Computed values

At the r²SCAN level, an O atom (bonded to 2 In and 1 Ga; 2.88 Å from the defect) at interstitial H (charge -1; as H on metal; nearest metals In at 1.9 Å, In at 2.0 Å, In at 2.3 Å, Ga at 3.2 Å and In at 3.3 Å) in amorphous oxide of In and Ga in the atomic ratio 2:1 (remark: such values missed their lab check; a learned potential made the glass; usually not the lowest form at this charge) shows a ¹⁷O NMR quadrupolar coupling parameter C_Q of 6.28 MHz and an EFG asymmetry parameter η of 0.34.